r²SCAN+rVV10 run on cubic CsF(100) on cubic Si(100), lattice match 3 finished: shortest distance across the interface = 1.69 Å, interface dipole = -1.52 eV
r²SCAN+rVV10 run on body-centered tetragonal In(101) on orthorhombic Ca₃SiO(110) finished: shortest distance across the interface = 2.61 Å, interface dipole = 1.07 eV
r²SCAN+rVV10 run on fcc Au(111) on rhombohedral ZnPdF₆(0001) finished: shortest distance across the interface = 2.63 Å, interface dipole = -3.06 eV
r²SCAN+rVV10 run on Immm LiC(101) on Fd-3m Ge(100), fit 3 finished: shortest distance across the interface = 1.95 Å, interface dipole = -1.81 eV
r²SCAN+rVV10 run on bcc Nb(110) on monoclinic ZrO₂(110), lattice match 2 finished: shortest distance across the interface = 2.06 Å, interface dipole = 1.92 eV
r²SCAN+rVV10 run on hexagonal YGa₂(101̄1) on tetragonal BaAl₂Te₄(100) finished: shortest distance across the interface = 3.02 Å, interface dipole = 0.205 eV
r²SCAN+rVV10 run on cubic Si(111) on rhombohedral RbErO₂(101̄4) finished: shortest distance across the interface = 1.68 Å
r²SCAN+rVV10 run on Fm-3m Ir2P(111) on Pnma GeSe(100) finished: shortest distance across the interface = 2.40 Å, interface dipole = 0.699 eV
r²SCAN+rVV10 run on tetragonal Zr₅Te₄(100) on tetragonal PbTiO₃(100) finished: shortest distance across the interface = 1.95 Å, interface dipole = -0.0978 eV
r²SCAN+rVV10 run on I-42d AgGaS2(103) on Fd-3m Si(111), fit 3 finished: shortest distance across the interface = 2.14 Å
r²SCAN+rVV10 run on hexagonal GaN(112̄0) on trigonal GeO₂(101̄0) finished: shortest distance across the interface = 1.82 Å, interface dipole = -1.51 eV
r²SCAN+rVV10 run on Cmc21 Bi2SiO5(100) on R-3c Al6Ge5(10-11) finished: shortest distance across the interface = 1.74 Å, interface dipole = -0.842 eV